amorphous InGaZnO$_{4}$ with 6.9 OH/nm², band of the Si-H stretch of SiH2 bonded to N and O (the higher in wavenumber of 2 such; one mode per cell) at the reacting site before the step O-SiH2(NEt2)* + H2O → O-SiH2(OH)* + HNEt2 (earlier: SiH2(NEt2)2 binds at O-H and loses NEt2 as HNEt2), 1.2 nm² per periodic cell
functional: PBEsol
remark: not checked against measurements; one small patch, and a learned potential made the glass
out-of-plane IR intensity per cell: 1.0 km/mol

H$_{2}$O coadsorbed with acac on Rh(211) (acac preadsorbed at 1.7 nm⁻²), 1.78 nm² cell, acac: acetylacetonate
functional: rev-vdW-DF2
sum of net atomic Bader charges over the adsorbate: 0.07 e
adsorption-induced work function change: -0.17 eV
upper end of the adsorbate's harmonic vibrational spectrum: 3685 1/cm

gallium nitride (GaN), aluminum-lithium pair (Al$_\text{Ga}$–Li$_\text{Ga}$), charge -1, spin 1/2, about C1 symmetry, nucleus: Ga with 4 N at 1.93 to 1.97 Å, 1.94 Å from the atom with the most spin
functional: HSE06
remark: the isotropic part lacks core polarization
Fermi contact term for ⁶⁹Ga: -93.7 MHz
⁶⁹Ga anisotropic hyperfine parameter b (A∥ = a + 2b): -0.39 MHz

Co(0001)-supported Re3 cluster, most favorable adsorption geometry found, cluster unreacted with the surface
functional: r2SCAN+rVV10
remark: this method missed its lab check
average adatom–adatom binding energy per atom of the cluster, isolated-adatom reference (positive = attractive): 1.29 eV
energy cost of splitting off one atom as an isolated adatom: 2.27 eV
formation energy per atom with respect to bulk metal: 2.36 eV
mean adsorption energy per atom relative to free atoms (positive = exothermic): 5.60 eV

bare AlN(10$\bar{1}$0) surface, ordered monolayer of the sulfonic acid C12H26O3S (R-SO3H → RSO3* + H*, R = dodecyl, H* on a surface anion)
functional: rev-vdW-DF2
remark: this kind of calculation missed its lab check
SAM packing density with the lowest energy per adsorbate (2.59 vs 3.24 vs 4.32): 3.24 molecules/nm²

rutile SnO2 [P42/mnm], S on O's site, charge +1, spin 1/2, about C2v symmetry, nucleus: O with 3 Sn at 2.07 to 2.08 Å, 2.9 Å from the atom with the most spin, mean of 4 alike
functional: PBEsol on HSE06 geometries
remark: this charge is never the stable one
¹⁷O hyperfine coupling (A$_{xx}$ + A$_{yy}$ + A$_{zz}$)/3: -2.16 MHz
¹⁷O dipolar hyperfine coupling T (A∥ = a$_{iso}$ + 2T): -6.17 MHz
oxygen-17 quadrupole coupling constant (QCC): 5.83 MHz
local spin population from Voronoi analysis: 0.037 electrons

SrTiO$_{3}$(001) (tetragonal, TiO$_{2}$-terminated), starting from the bare surface, with 2.5 O per square nanometre exchanged for 2 Br apiece, reaction O(surface) + Br2(g) → 2 Br(surface) + 1/2 O2(g), 1.21 nm² slab cell
functional: r2SCAN+rVV10
remark: not checked against measurements; a rebuilt layer, which a real surface needn't reach
mean reaction energy between zero coverage and this coverage: -0.58 eV

cubic tungsten (W) [Pm$\bar{3}$n], interstitial iodine diffusion
functional: RPBE on rescaled r2SCAN geometries
remark: not checked against measurements; the small cell strains the interstitial, raising its energy; the small cell strains the saddle, raising its energy
migration energy for three-dimensional diffusion excluding zero-point energy: 0.73 eV
3D diffusion barrier with r2SCAN zero-point correction: 0.73 eV

amorphous gallium zinc oxide with an atomic Ga:Zn ratio of 1:5, Zn atom (bonded to 4 O; to 5 O without the defect; 2.29 Å from the defect) at an O vacancy holding one H (charge +1; as H on metal; the missing O was bonded to 5 Zn; nearest metals Zn at 1.9 Å, Zn at 2.3 Å, Zn at 2.3 Å, Zn at 2.4 Å and Zn at 2.7 Å)
functional: r2SCAN
remark: not checked against measurements; a learned potential made the glass; without the cell's charged background, about 0.2 eV higher per unit of positive charge; with the core hole its sign may differ
initial-state Zn 1s core-level binding energy shift relative to the Zn average in the defect-free film: 0.18 eV
initial-state Zn 1s core-level shift (CLS) from the same atom's binding energy in the pristine structure: 0.45 eV

polar Pca2₁ Hf$_{0.5}$Zr$_{0.5}$O$_{2}$ with cation-site fractions of 3.12% Y and 3.12% P, cell and ions relaxed to zero stress, single Hf$_{15}$Zr$_{15}$YPO$_{64}$ SQS cell
functional: HSE06
remark: not checked against measurements
computed bandgap energy (counting any defect levels): 5.53 eV

bcc W(110) / 4 atomic planes of W2N (fcc metal with ordered N in half of its octahedral holes)(001) / bcc W(110) junction, bottom-to-top order, 8:3:8 commensurate interface supercell (surface cells per layer), max. strain 3%, layer-to-layer twist of close-packed rows 8°, then 8°
functional: RPBE
remark: the same calculation in r2SCAN missed its lab check; an idealized interface; a layer is distorted or partly rebuilt; a lower structure may exist
Dupré work of adhesion W$_{A}$ between W$_{2}$N and the W beneath it: 4.42 J m⁻²

[Sn(CH$_{2}$N$_{5}$)(CH$_{3}$N$_{5}$)(OH)](aq), distorted trigonal pyramidal, singlet, ligand bound by 2 ring N, protonated at ring N; ligand, in any protonation state: 5-aminotetrazolate
functional: ωB97M-V/SMD//B3LYP-D4 with no outer waters
Sn partial atomic charge (IAO): 1.05 e
Σq_IAO over the CH$_{2}$N$_{5}$ ligand: -0.71 e
Σq_IAO over the CH$_{3}$N$_{5}$ ligand: 0.20 e
IAO charge on the hydroxide ligand: -0.55 e
most positive H atomic charge (IAO): 0.391 e

interstitial H near the interface of nitrided SiO2 on Si0.75Ge0.25(110) strained to Si, 5.1 Å into the amorphous SiO2 from interface 2, bonded to 1 O at charge +1, bonded to 1 Si at charge -1, Fermi level at the VBM of Si0.75Ge0.25, against H2 molecules
functional: HSE06
remark: one site in one model; not checked against measurements
defect formation energy in charge state 0: 2.30 eV

gas-phase dissociative electron attachment e⁻ + MnCp(C2Me2)(CO) → Mn(C2Me2)(CO) + Cp⁻, C2Me2: 2-butyne
functional: r2SCAN-D4//ωB97X-D3(BJ)
remark: not checked against measurements; a ground state's spin is unsure
thermodynamic energy threshold E$_{thr}$ at 0 K: 1.76 eV

clean (111) surface of aluminum, C atom (bonded to 3 H and C; one of 4 alike) of intact adsorbed Hf(NEtMe)4, coverage = 0.69/nm2
functional: r2SCAN ΔSCF on r2SCAN+rVV10 geometries
remark: not checked against measurements
initial-state part of the C 1s shift (relative to C bonded to 3 H and C in gaseous Hf(NEtMe)4, after adding the adsorbate-free surface's work function): 1.06 eV

bixbyite In2O3 [Ia-3], N on O's site, net spin 1 μB at charge +2 and 0 μB at charge +1
functional: HISS + one-dimensional multiphonon theory with HSE06 coupling
remark: one charge is never the lowest (negative U); the host also self-traps holes; from an extrapolated curve; the repulsion is overstated; depends on where the coupling is taken; such values missed their lab check badly, and real capture can be far faster
direct non-radiative multiphonon capture cross-section for holes at 300 K, defect initially in charge state +1: 4e-22 cm²

hydroxylated hexagonal La2O3(0001), with 10.0 OH per nm², C atom (in C9H24N3Zr; bonded to 3 H and N; one of 3 alike) of the adsorbed product of the step O-H* + Zr(NEtMe)4 → O-Zr(NEtMe)3* + HNEtMe, coverage 0.83 per nm²
functional: r2SCAN on r2SCAN+rVV10 geometries
remark: one of several forms of this termination; the surface is metastable, as it has a lower form; the product may have lower forms
ground-state Bader charge of C: 0.38 e
range of initial-state C 1s core-level shifts among like atoms (max − min): 0.16 eV

single W adatom on one layer of pseudomorphic Ru on Cu(111)
functional: RPBE
remark: not checked against measurements; a lower route may have been missed; the adatom is metastable, as it's lower once it enters or rearranges the surface; it may sink or react before it hops; the adatom is partly embedded, or the surface buckles under it; the added element's arrangement is assumed
exchange-mechanism migration barrier of the adatom at the surface: 0.275 eV

amorphous HfO2 with 6.7 OH per nm², S atom (bonded to O and 2 Cl) of intact adsorbed SOCl2, coverage 0.84 per nm²
functional: r2SCAN on r2SCAN+rVV10 geometries
remark: one small patch, and a learned potential made the glass; at best metastable, as a reacted form is lower
ground-state Bader charge of S: 1.74 e

α-aluminum oxide, chlorine-zinc pair (Cl$_\text{O}$–Zn$_\text{Al}$), minimum-energy configuration at every charge state
functional: HSE06
remark: not checked against measurements
hydrostatic strain-induced shift in formation energy for charge state q = 0 at ΔV/V = -1.5%: 392 meV
hydrostatic strain-induced shift in formation energy for charge state q = 0 at ΔV/V = +1.5%: -384 meV
ΔE$_{form}$ (-2% biaxial strain, (001) plane, q = 0): 851 meV
ΔE$_{form}$ (+2% biaxial strain, (001) plane, q = 0): -823 meV
formation energy at -1% strain under [100] uniaxial stress relative to the unstrained crystal, charge state 0, energetically most favourable orientation: 126 meV
formation energy at +1% strain under [100] uniaxial stress relative to the unstrained crystal, charge state 0, energetically most favourable orientation: -160 meV

amorphous Zr2Al2O7, reaction Zr-O + H2 → Zr-H + H-O of one molecule with one Zr-O bond, at one 2.17 Å bond picked as typical, with the attacked Zr bonded to 7 O, and the leaving O to 1 Al and 2 Zr at angles of 97° and 107° to the bond, at the transition state
functional: r2SCAN+rVV10
remark: a learned potential made the glass; other bonds change too; the attacked bond doesn't fully break
net atomic charge on the attacked Zr (Bader): 2.61 e
net Bader charge on the departing O: -1.41 e
q$_{Bader}$(attacking H of the molecule): -0.56 e
Bader effective charge of the H atom that undergoes transfer: 0.56 e

amorphous In-Ga-Zn oxide (In:Ga:Zn = 1:3:2), O atom (neighbours Ga at 1.87 Å (which has 4 O), Zn at 1.89 Å (3 O), In at 2.08 Å (5 O); 3.74 Å from the defect) at an O vacancy holding one H (charge -1; as H on metal; the missing O was bonded to 2 In, 1 Ga and 1 Zn; nearest metals Ga at 2.1 Å, In at 2.2 Å, Zn at 2.2 Å, In at 2.4 Å and Zn at 3.2 Å)
functional: HSE06 on r2SCAN geometries
remark: such values missed their lab check; a learned potential made the glass; it may ionize in a larger cell; metals trap two of the electrons, and in HSE06 such forms are almost never as stable as charge +1
electric quadrupole coupling constant C_Q of the O-17 nucleus: 5.08 MHz
η (EFG): 0.07

gaseous MnCp(CO)(NCMe), name: (acetonitrile)(carbonyl)(cyclopentadienyl)manganese
functional: binary-encounter-Bethe (BEB) theory on G0W0 levels//ωB97X-D3(BJ)
remark: not checked against measurements; a ground state's spin is unsure
maximum total ionisation cross section by electron impact: 27.9 Å²
energy of the electron-impact ionisation cross-section maximum: 78 eV

one calcium atom on free-standing monolayer 1H-WS$_{2}$ with a vacancy of one tungsten and all its six sulfur neighbours
functional: HSE06+rVV10 on r2SCAN+rVV10 geometries
remark: not checked against measurements; the empty opening is metastable; leaving the opening costs more
out-of-plane migration barrier through the layer from the landing site: 0.51 eV